First-principles data

* clean Pd(111) surface, adsorbed product of the step AlMe3 → AlMe2* + Me*, coverage 0.95 per nm²: r2SCAN on r2SCAN+rVV10 geometries (remark: the product may have lower forms) work function with the adsorbate present 4.66 eV
* clean W(110) surface, intact adsorbed Zr(NMe2)4, coverage 0.88 per nm²: r2SCAN on r2SCAN+rVV10 geometries (remark: at best metastable, as a reacted form is lower) work function with the adsorbate present 3.12 eV
* Ru(0001) surface with a monolayer of hydrogen adsorbed at fcc hollow sites, intact adsorbed MeNH2, coverage 0.99 per nm²: r2SCAN on r2SCAN+rVV10 geometries work function with the adsorbate present 4.02 eV
* (2×2)-O_fcc/Ir(111) at θ_O = 0.25, intact adsorbed TaF5, coverage 0.98 per nm²: r2SCAN on r2SCAN+rVV10 geometries (remark: a bond of the surface opens) work function with the adsorbate present 6.77 eV
* clean TiN(100), intact adsorbed SiF2, coverage 0.86 per nm²: r2SCAN on r2SCAN+rVV10 geometries work function with the adsorbate present 3.43 eV
* clean Co(0001) surface, adsorbed product of the step Co(C5H5)(CO)* → Co(C5H5)* + CO* (earlier: CoCp(CO)2 dissociates at its bond to CO), coverage 1.19 per nm²: r2SCAN on r2SCAN+rVV10 geometries (remark: the product may have lower forms) work function with the adsorbate present 4.82 eV
* clean Ta(110) surface, reacted SiF4 (split into F3Si (on Ta) and F (on Ta)), coverage 0.81 per nm²: r2SCAN on r2SCAN+rVV10 geometries (remark: other products may be lower) work function with the adsorbate present 5.02 eV
* bare Cu(100), intact adsorbed NH2, coverage 0.99 per nm²: r2SCAN on r2SCAN+rVV10 geometries work function with the adsorbate present 4.30 eV
* pristine C54 TiSi2(001), reacted PCl3 (split into P (on Si and Ti) and 3 × Cl (on Ti)), coverage 0.64 per nm²: r2SCAN on r2SCAN+rVV10 geometries (remark: the thin slab distorts; the surface is metastable, as it has a lower form; other products may be lower) work function with the adsorbate present 4.83 eV
* clean Pt(111) surface, intact adsorbed RuO4, coverage 0.94 per nm²: r2SCAN on r2SCAN+rVV10 geometries work function with the adsorbate present 6.10 eV